Computed values

[DFT (PBEsol)] Ta3ZnC2 (P63/mmc), Ti substituting for Ta (6-fold site), 1 in 24: substitution energy = -0.75 eV
[r2SCAN meta-GGA] SrAuAg (Pnma), La substituting for Sr, 1 in 8: substitution energy = -0.05 eV
[DFT (PBEsol)] Co2ZrSi2 (I4/mmm), Sc substituting for Co, 1 in 10: substitution energy = 1.99 eV
[HSE06 hybrid DFT] Nb6PtAl (Pm-3), Ge substituting for Al, 1 in 4: substitution energy = -0.29 eV
[PET-MAD-S 1.6 (machine-learned potential)] Hg₂CuBSe₄ (I4̄), Zn atom occupying a B lattice site, substituted fraction x = 1/5: substitution energy = -1.16 eV
[r²SCAN+SOC] BiSc₄AsSe₂ (P2/m), S atom occupying a Se lattice site (site 2 of 2), substituted fraction x = 1/8 (remark: doubtful: it includes the strain energy of another functional's geometry): substitution energy = -0.61 eV
[HSE06 hybrid DFT] TiCs₂P₂ (Ibam), Nb atom occupying a Ti lattice site, substituted fraction x = 1/6: substitution energy = 0.96 eV
[r²SCAN+rVV10] RuV₂ (I4/mmm), Fe atom occupying a Ru lattice site, substituted fraction x = 1/9: substitution energy = 1.19 eV